{"formula": "HfO2(001) (monoclinic, aminated, 3.8 bridging NH2 + 3.8 bridging OH per nm²)", "case": "surface Hf atom (bonded to 5 O and N, and to Cl of the adsorbate; 1.2 Å below the adsorbate-free surface's top heavy atom) beside reacted Cl2 (split into Cl (on Hf) and Cl (on N)), adsorption density 0.95 nm⁻²", "xc": "r²SCAN+rVV10", "remark": "the surface is metastable, as it has a lower form; other products may be lower", "shortest bond length Hf-O [Å]": 2.04, "longest bond length Hf-O [Å]": 2.23, "bond length Hf-N [Å]": 2.26, "bond length Hf-Cl (to the adsorbate) [Å]": 2.57}